Cs2KRbAu4Se4 [Imm2], +2% uniaxial strain along [100], other dimensions held / DFT-PBEsol (remark: without LO-TO splitting) / highest phonon wavenumber at q = 0 (without LO–TO splitting): 235 cm^-1
orthorhombic ReRh2 [Cmcm, orthorhombic] / DFT-r2SCAN / lattice parameter a: 2.703 Å / b lattice parameter: 14.19 Å / c: 4.341 Å / ρ_calc: 15.64 g/cc / mean nearest-neighbour distance: 2.662 Å / shortest Re–X distance (X in the first shell): 2.675 Å
tetragonal Ag2Au2SnSb [P4mm, tetragonal] / DFT-r2SCAN / softest optical mode frequency at q = 0 (negative if unstable): 35.59 cm^-1
MnIr2 [Cmmm] / DFT-r2SCAN / softest optical mode frequency at q = 0 (negative if unstable): 97.73 cm^-1
cubic K2SF6 [Fm-3m, cubic] / DFT-r2SCAN / conduction-band effective mass: 1.38 m_e
YSi2 [P6/mmm] / DFT (LDA) / near-Fermi-level density of states (DOS, window half-width ≈ 0.2 eV): 0.582 states/eV per atom / Fermi velocity averaged over the Fermi surface: 7.000 10⁵ m/s
CSi3 [P-6m2], +0.75% biaxial strain in the (0001) plane / MEAM (force field) / softest optical mode frequency at q = 0 (negative if unstable): 64.33 cm^-1
CrHfAs2 [P-3m1], -2% biaxial strain in the (0001) plane / HSEsol / theoretical band-gap energy: 0.00 eV